Computed values

Q: What does DFT (PBEsol) give for Mg3CdPt6Si2 (R3m)?
A: The mixing enthalpy with respect to R-3m Mg2Pt3Si and R-3m Cd2Pt3Si is -6.332 meV atom⁻¹.